Q: What does DFT-HSE06 give for C in an interstitial position (C_i) in m-HfO2 (net spin 0 μB at charge 0 and 1 μB at charge -1, in a metastable form at charge 0) (remark: one charge is never the lowest (negative U); the host also self-traps holes; such energies were too low in their lab check)?
A: The vertical photoluminescence energy for hole capture at charge -1 is 2.22 eV and the vertical photoionisation energy for hole release from charge state 0 is 5.24 eV.

Task: estimate the DFT-r2SCAN result for Ir in an interstitial position (Ir_i) in quartz (SiO2) (#154) (net spin 1 μB at charge 0 and 0 μB at charge -1) (remark: such energies were too low in their lab check).
Answer: classical (Franck-Condon) emission energy for radiative electron capture at charge 0 0.98 eV, vertical electron photoionization energy of the defect in charge state -1 3.54 eV, vertical photoluminescence energy for hole capture at charge -1 3.07 eV and vertical photoionisation energy for hole release from charge state 0 5.62 eV

Q: What does DFT-r2SCAN give for interstitial C in β-Si3N4 (P63/m) (net spin 1 μB at charge -1 and 0 μB at charge -2, in a metastable form at charge -1) (remark: such energies were too low in their lab check)?
A: The classical (Franck-Condon) emission energy for radiative electron capture at charge -1 is 1.28 eV, the vertical electron photoionization energy of the defect in charge state -2 is 3.92 eV, the vertical photoluminescence energy for hole capture at charge -2 is 1.07 eV and the vertical photoionisation energy for hole release from charge state -1 is 3.71 eV.

Q: What does DFT-r2SCAN give for the Sb–vacancy pair (E center) (SbSi–VSi) in c-Si (net spin 0 μB at charge +1 and 1 μB at charge 0) (remark: the spin is unsure; such energies were too low in their lab check)?
A: The classical (Franck-Condon) emission energy for radiative electron capture at charge +1 is 0.66 eV and the vertical photoionisation energy for hole release from charge state +1 is 0.11 eV.

Q: What does DFT-HSE06 give for a W dopant on a Si site (WSi) in 4H-SiC (on the quasi-cubic site of Si, net spin 1 μB at charge +1 and 2 μB at charge 0) (remark: such energies were too low in their lab check)?
A: The classical (Franck-Condon) emission energy for radiative electron capture at charge +1 is 1.13 eV, the vertical electron photoionization energy of the defect in charge state 0 is 1.79 eV, the vertical photoluminescence energy for hole capture at charge 0 is 1.35 eV and the vertical photoionisation energy for hole release from charge state +1 is 2.01 eV.

Q: What does DFT-r2SCAN give for an Os dopant on a Zr site (OsZr) in monoclinic ZrO2 (net spin 0 μB at charge -2 and 1 μB at charge -3, in a metastable form at charge -2) (remark: a lower electronic state was found; one charge is never the lowest (negative U); such energies were too low in their lab check)?
A: The classical (Franck-Condon) emission energy for radiative electron capture at charge -2 is 0.60 eV and the vertical electron photoionization energy of the defect in charge state -3 is 2.15 eV.